{"formula": "gaseous RuI2(CO)2", "case": "name: dicarbonyldiiodoruthenium", "xc": "ωB97M-V//ωB97X-D3(BJ)", "change in the cation's energy on relaxing from the neutral's geometry [eV]": -0.10, "change in the anion's energy on relaxing from the neutral's geometry [eV]": -0.93}